DFT results

We ran HSE06 on r2SCAN geometries on SiGe (F-43m) with Zn on 6.25% of the Ge sites (1.5×10²¹ cm⁻³) (ordered alloy, periodic array of neutral dopants, at the undoped r2SCAN lattice, no spin-orbit coupling) (remark: this method missed its lab check) and found that its optical mass m_opt of the pristine host in the rigid-band approximation (RBA) at equivalent hole doping is 0.388 mₑ and its bare plasma frequency ωp of the pristine host under rigid-band p-type doping to the same carrier density is 3.23 eV.
When a ruthenium interstitial in rutile MgF2 (P42/mnm, tetragonal) is calculated with HSE (remark: a lower state may be missing; a further charge may be stable; the carriers may be the host's own; a charge may not be stable; this method missed its lab check), the most positive stable charge is 4 e.
When interstitial H in amorphous SnO2 is calculated with r²SCAN (remark: a learned potential made the glass; not checked against measurements), the site-to-site standard deviation of the minimum single-hop proton migration barrier to another O, q = +1 is 0.31 eV.
When Rh on Al's site in Ga7AlAs8 (F-43m) (an ordered alloy) is calculated with DD-RSH-CAM (remark: a lower state may be missing; a charge may not be stable), the ZPL of the conduction-band-to-defect transition (initial charge state +1) is 1.16 eV.
When an O atom (neighbours Ga at 1.84 Å (which has 4 O), Zn at 2.00 Å (5 O), Zn at 2.05 Å (4 O), Ga at 2.14 Å (5 O)) in amorphous oxide with a metal composition of In:Ga:Zn = 2:1:3 (quenched sample no. 7, free of defects) is calculated with LAK ΔSCF on r2SCAN geometries (remark: not checked against measurements; a learned potential made the glass), the O 1s chemical shift in binding energy, referenced to the average of all O sites in the defect-free film is -0.46 eV.
We ran rev-vdW-DF2 on the AbbA BccB → AbbA CaaC sliding transition in GaSe-type In2SSe bilayers with S faces at the interface (Se-In-In-S below, S-In-In-Se above) (sites labeled bottom to top, uppercase for anions and lowercase for cations) (remark: the same calculation in r2SCAN+rVV10 missed its lab check; sensitive to the choice of valence shells) and found that its shear domain wall width (Frenkel-Kontorova model) is 3.10 nm.
We ran PBEsol on HSE06 geometries on a complex of manganese replacing gallium and germanium replacing gallium in alpha-GaN (charge +1, spin 2, about C1 symmetry, nucleus: Ge with 4 N at 1.85 to 1.89 Å, part of the defect, 3.24 Å from the atom with the most spin) (remark: the isotropic part lacks core polarization) and found that its a_iso(⁷³Ge) is -2.87 MHz and its anisotropic ⁷³Ge hyperfine coupling constant b (A∥ = a + 2b) is -0.11 MHz.
We ran r2SCAN on HSE06 geometries on Cr on Ti's site in tetragonal SrTiO3 (I4/mcm) (charge 0, spin 1, about C1 symmetry, nucleus: Cr with 6 O at 1.80 to 2.01 Å, part of the defect and with the most spin) (remark: not checked against measurements; some of the distortion may be the host's own) and found that its chromium-53 nuclear quadrupole coupling constant (NQCC) is 23.6 MHz.
When an ordered monolayer of the amine C6H7N (R-NH2 → RNH2*, R = phenyl) on bare (100)-oriented copper surface (3.94 molecules/nm², 2 per cell) is calculated with r2SCAN+rVV10 on rev-vdW-DF2 geometries (remark: not checked against measurements; not every molecule is bonded to the surface), the monolayer formation energy per molecule from the uncoated substrate and the vapor (negative values favorable) is -1.05 eV.
We ran HSEsol on a vacancy of Zn in ZnTe (F-43m) (in its lowest form at each charge) (remark: not checked against measurements) and found that its defect relaxation volume in charge state -2 at EF = E_VBM is -19.4 Å3, its relaxation volume for q = -2, EF at the CBM is -51.8 Å3, its gradient of formation energy against tensile biaxial strain, (001) plane, charge -2, p-type limit (EF at VBM) is 57 meV/% and its dE_f/dε (uniaxial stress ∥ [110], tensile ε > 0, q = -2, EF = E_VBM) is 28 meV/%.
We ran r2SCAN+rVV10 on O3 adsorbate on the clean (111) surface of silver (associative (non-dissociative) adsorption at 0.87 nm⁻²) (remark: this method missed its lab check) and found that its adsorption energy (negative if bound) is -2.14 eV.
When CH3CHI adsorbed on Ru(0001) precovered with 3.1 Me-amd per nm² (1.59 nm² cell, Me-amd: N,N'-dimethylacetamidinate) is calculated with rev-vdW-DF2 (remark: this method missed its lab check on clean surfaces), the formation energy relative to CH4(g), HI(g) and H2(g) is 2.62 eV.
When the vapor-phase conversion of IrCl(CO)3 and Si2H6 into IrH(CO)3 and SiH3SiH2Cl by exchange of ligands is calculated with ωB97M-V//ωB97X-D3(BJ) (remark: not checked against measurements), the molar reaction enthalpy ΔrH at T = 298 K is -17.2 kJ mol⁻¹, the free enthalpy of reaction ΔrG at 100 °C and 1 bar is -25.7 kJ mol⁻¹, the free enthalpy of reaction ΔrG at 200 °C and 1 bar is -28.0 kJ mol⁻¹, the free enthalpy of reaction ΔrG at 300 °C and 1 bar is -30.4 kJ mol⁻¹ and the free enthalpy of reaction ΔrG at 400 °C and 1 bar is -32.8 kJ mol⁻¹.
We ran r2SCAN with HSE06 band edges on a nickel interstitial in ordered Ga0.75Al0.25P (P-43m, cubic) (ordered alloy) (remark: a lower state may be missing) and found that its ZPL of the conduction-band-to-defect transition (initial charge state +1) is 1.71 eV, its lattice reorganization energy λ (e⁻ capture, initial q = +1) is 0.13 eV, its mean phonon energy ħω for electron capture at q = +1 is 35 meV, its Huang–Rhys factor S (lower bound, electron capture, q = +1) is 3.8, its configuration-coordinate crossing-point barrier for electron capture by the +1 charge state is 4.68 eV and its emission linewidth at 300 K for electron capture by the +1 charge state is 0.21 eV.
We ran rev-vdW-DF2 on I(ads) on NiSi(111) with Ni/Si termination and 13.0 O(ads) per nm² already present (supercell area of 1.16 nm²) (remark: the surface itself rearranges; the layer rearranges into a lower form than its reference; may include a further rebuilding of the surface) and found that its net atoms-in-molecules (AIM) charge of the adsorbate is -0.20 e, its work-function difference between the surface with and without the adsorbate is -0.28 eV and its maximum harmonic vibrational wavenumber of the adsorbate is 131 1/cm.
We ran HSE06 on r2SCAN geometries on Si_Al substitutional defect at a 30° Shockley partial with Sb core in AlSb (F-43m, cubic) (Burgers vector 1/6⟨112⟩, line along ⟨110⟩, glide plane (111), core structure: glide set, with its core atoms paired along the line, one defect per 17.5 Å of line) (remark: not checked against measurements; includes the potential of a charged line, which depends on the cell) and found that its charge transition level ε(+1/-1) at the dislocation core, relative to the bulk VBM is 0.76 eV.